First-principles data

Within r²SCAN+rVV10+SOC, ClITl$_{2}$ (space group No. 6) is found to have a mixing enthalpy with respect to Cmcm TlI and Cmcm TlCl of 42.35 meV atom⁻¹.